According to HSE06 hybrid DFT, a nitrogen-for-tellurium substitution in cubic zinc telluride (charge -1) has a N–Zn distance to the 4 nearest Zn neighbors of 2.00 Å and a stretching force constant between nitrogen and each of its 4 nearest zinc atoms of 6.0 eV/Å².